Within PBEsol, Sn4P5 (C2/m) is found to have a lowest optical-branch frequency at the BZ center (negative for an imaginary mode) of 52.80 1/cm.
LiAg3HfTe4 (P-43m) was studied in PET-MAD-S 1.6 (machine-learned potential), where its bulk modulus B0 equals 30 GPa.
TlOBr (Pmmn) was studied in PBEsol+D3(BJ), where its bulk modulus B0 equals 44 GPa.
Fe2Rh3Ge (P-3m1) (on the lattice of Fe2Co3Ge) was studied in MS2, where its DOS near EF (about ±0.4 eV) equals 0.698 states/eV per atom, its DOS spin polarization near EF equals -55.73 % and its maximum site-projected spin moment equals 2.934 μB.
Within PET-OMat-S (machine-learned potential), Sc2TeS (R-3m) is found to have a ΔEf of -1.51 eV/atom.
Mg2SbP3 (Cmc21) was studied in rVV10, where its calculated electronic band gap equals 0.88 eV.
Within TPSS, RbIF (I4/mmm) is found to have a calculated minimum vertical band gap of 1.855 eV.
ZrTiO4 (P-421m) (+2% uniaxial strain along [001], other dimensions held) was studied in r2SCAN+rVV10 (remark: doubtful), where its CBM effective mass equals 4.99 m0.
Within PBEsol, V7Fe (I4/mmm) is found to have a bulk modulus B0 of 213 GPa.
HoPo (I4/mmm) (+3% biaxial strain in the (001) plane) was studied in PBEsol (remark: doubtful), where its direction-averaged in-plane stress σip (positive for tension) equals 2.860 GPa.
Sn2Ge2SeTe3 (Cmmm) was studied in PBEsol, where its volume equals 27.3 Å³ per atom.
Within PBEsol, NbCr6Mo (P4/mmm) (+1.12% shear strain between [100] and [001]) is found to have a DOS near EF (about ±0.2 eV) of 0.553 states/eV per atom, an E_strain of 0.456 meV/atom and a shear stress component of 1.041 GPa.
Within PBEsol+DMFT, Co2Pt3Ni2 (Cm) is found to have a calculated electronic band gap of 0.00 eV.
Within SCAN, Cr3Al4 (I4/mmm) (-0.8% biaxial strain in the (001) plane) is found to have a calculated electronic band gap of 0.00 eV.
Fe2Co5Ni5 (C2/m) (+0.5% biaxial strain in the (010) plane) was studied in r2SCAN, where its total magnetic moment per atom equals 1.52 Bohr magnetons per atom.
Nb2Ti3S2Se8 (P3m1) was studied in HSE06 (remark: doubtful: it includes the strain energy of another functional's geometry), where its ΔEf equals -1.17 eV/atom.